{"formula": "bare Ru(0001)", "case": "reaction Mo(PhEt)2 → C16H19Mo* + H* (by C-H scission; Mo(PhEt)2 = bis(ethylbenzene)molybdenum), 1.01 nm² cell", "xc": "r2SCAN+rVV10", "remark": "crowded by its periodic images", "C–H separation at the saddle point for the bond that breaks [Å]": 1.44, "TS imaginary frequency (lower bound) [cm⁻¹]": 756, "zero-point energy correction to the transition-state energy relative to the separated reactants [eV]": -0.36}